{"formula": "Bi3W2AsO12", "sg": "P1, no. 1", "xc": "r²SCAN's bands fitted to HSE06's (with spin-orbit coupling)", "SOC-included HSE06 gap of the input bands [eV]": 3.29}
{"formula": "Zr5O2", "sg": "C2/m", "xc": "r2SCAN meta-GGA", "ρ(300 K) for 8 nm × 8 nm wire from r2SCAN [μΩ cm]": 62.8}
{"formula": "MgTi2O5", "sg": "C2/c", "case": "temperature: 300, mass of: Mg, mass: 52.0", "xc": "Boltzmann equation in r²SCAN+U, with Mg's mass set to 52", "relative coherence contribution to the lattice thermal conductivity at 300 K (BTE, r2SCAN+U, mass of one element modified) [%]": 9.45, "four-phonon scattering fraction for heat-carrying phonons at 300 K (BTE, r2SCAN+U, one element's mass changed) [%]": 4.8, "phonon MFP at 50% κ_L accumulation at 300 K from the r2SCAN+U BTE with the atomic mass of one element modified [nm]": 32.8, "a-axis phonon thermal conductivity κ_ph at T = 300 K (Boltzmann transport, r2SCAN with Hubbard U, one element's mass artificially changed) [W/(m K)]": 7.22, "b-axis lattice thermal conductivity κ_l at T = 300 K from Boltzmann transport theory in r2SCAN+U, with one element assigned a different mass [W/(m K)]": 7.21, "phonon thermal conductivity in the c direction at 300 K from the BTE with r2SCAN+U force constants and an artificial mass for one element [W/(m K)]": 8.40}
{"formula": "MnPt7Ge2", "sg": "I4/mmm, no. 139", "xc": "r2SCAN meta-GGA", "formation enthalpy [eV atom⁻¹]": -0.46}